Computed values

Task: estimate the DSH result for Sn incorporated on the Ge sublattice (Sn_Ge) (site 1 of 2) in Ge3Si5 (space group I-42m) (1 in every 24 substituted).
Answer: computed largest E_g near the Fermi energy 1.059 eV and computed HOMO-LUMO energy gap ΔE_HL 1.059 eV